Calculated properties

Crystal; Space group; Case; Functional; Remark; Result
AlVO4 (aluminum orthovanadate); Cmcm, No. 63; -; PBEsol0; -; theoretical VBM–CBM gap 5.41 eV
PbIn2CaI5Br; P1, No. 1; -; r²SCAN; -; volume 43.7 Å³ per atom
ordered AlCuSTe0.5Se0.5; Cm, No. 8; -; MACE-MPA-0 (machine-learned potential); -; volume 20.7 Å³ per atom
Pb3Si2C3; Fmm2, No. 42; -; HSE06; -; theoretical VBM–CBM gap 0.00 eV
Ti2Te; P6_3/mmc, No. 194; in the Pt2Te lattice; AM05; -; total magnetic moment per atom 0.41 μB per atom
Pd5NiGeSi2; Amm2, No. 38; -; PBEsol; -; "D(E) averaged from about 0.2 eV below to about 0.2 eV above EF 0.214 states/eV per atom; Hill-averaged shear modulus GH 49.89 GPa; isotropic Young's modulus in the Voigt–Reuss–Hill (VRH) scheme 137.7 GPa; Poisson's ratio (Voigt–Reuss–Hill average) 0.380; isotropic aggregate VP 5.154 km/s; transverse wave speed cT in a polycrystalline solid 2.270 km/s"
TaGa2Al; I4/mmm; -; PBEsol; -; theoretical VBM–CBM gap 0.00 eV
Sc3ZnAl2; P4/mmm; +1.5% biaxial strain in the (110) plane; SCAN+rVV10; -; volume 19.2 Å³ per atom
CdZn4O5; R3m; -; PBEsol; without LO-TO splitting; top zone-centre optical mode 567 cm^-1
Au5Pt; Cmmm, No. 65; ε_biax = -3.6% in the (100) plane; r²SCAN+SOC; -; volume 16.6 Å³ per atom
Ag2CaSe2; P-3m1, No. 164; -; LDA; -; effective mass of electrons 0.08 mₑ
Sb4AlN5; I-4m2; -; PBEsol; -; D(E) averaged from about 0.2 eV below to about 0.2 eV above EF 0.308 states/eV per atom
AlB2P2Sb; P3m1; -; HSE06; -; theoretical VBM–CBM gap 1.02 eV
SnGeSiO6; P312, No. 149; ε_biax = -3% in the (0001) plane; r²SCAN; -; ε(0) 10.7
CaClBr; P21/m; -; HSE06; -; theoretical VBM–CBM gap 6.26 eV
Ti3TaNb4Si4; C2/m, No. 12; -; PBEsol; -; volume 15.6 Å³ per atom
Cs3F2Br; P-3m1; -4.5% biaxial strain in the (10-10) plane; PET-OMat-S (machine-learned potential); -; volume 33.2 Å³ per atom
InAl2P3; P6_322, No. 182; ε_biax = -3.6% in the (10-10) plane; PET-OMAD-S (machine-learned potential); -; lowest Γ-point phonon frequency excluding acoustic modes (imaginary reported as negative) 73.56 cm^-1
Au7Pd; Fm-3m, No. 225; -; PET-OMAD-S (machine-learned potential); -; "isotropic aggregate VP 3.305 km/s; transverse wave speed cT in a polycrystalline solid 1.198 km/s; θD from the mean sound velocity 158.8 K"
Al3RhCo2; P4/mmm, No. 123; -; HSE06; -; volume 12.0 Å³ per atom
CoPd2Cs2S4; Fmmm, No. 69; -; r²SCAN0; -; volume 26.2 Å³ per atom
SnZnTi2; I-4m2, No. 119; -; HSE06; -; "D(E) averaged from about 0.2 eV below to about 0.2 eV above EF 0.461 states/eV per atom; average band velocity magnitude at EF 2.749 10⁵ m/s"
Ti3Ru; Immm; -; HSE06; -; bulk modulus K 165 GPa
Ag5Ge; C2/m, No. 12; -; r²SCAN+SOC; -; volume 17.3 Å³ per atom